First-principles data

Crystal	Symmetry	System	Theory	Remark	Result
Pt3SSe7Sn	P3m1	-	PBE	-	density of electronic states g(E) within roughly 0.4 eV on either side of the Fermi level 0.203 states/eV per atom
AgAlTe2	I-42d	+2.25% biaxial strain in the (001) plane, other dimensions held	PBE	-	mh* (harmonic average over directions) 0.235 m₀; strain energy per atom 8.566 meV atom⁻¹; mean in-plane stress σ∥ (positive = tensile) 1.851 GPa
Hg2TeO3	Pma2	-	r²SCAN+D3(BJ)	-	maximum distance from O to its first-shell neighbors 2.187 Å
MoSTe	R3m	-	optB88-vdW	without LO-TO splitting	ω_max(Γ) 394 cm^-1
Ge2SiSn	P3m1	-2.4% [11-20] uniaxial strain	PET-MAD-S 1.6+D3(BJ) (machine-learned potential)	-	wavenumber of the lowest-lying optical phonon at the Brillouin zone centre (negative if imaginary) 41.36 cm^-1
tetragonal O3PbTi	P4mm	-	GLLB-SC	-	computed smallest direct gap 4.205 eV
Sc2GaAl2Sb5	Imm2	-	PBE	doubtful: it includes the strain energy of another functional's geometry	E_f -0.2 eV/atom
NbO5Ta	P2_1/m	-	PET-OMat-S (machine-learned potential)	-	volume 14 Å³ per atom